boron in place of an ruthenium atom in amorphous Ru<sub>46</sub>W<sub>28</sub>N<sub>26</sub>, averaged over the different sites / PBEsol on r²SCAN geometries (remark: not checked against measurements; a learned potential made the glass; some hops differ from the host atom's; only 1 site gave a value; sites were chosen for an easy hop of the host's atom) / binding energy to a neighbouring Ru vacancy (positive if they attract): 0.02 eV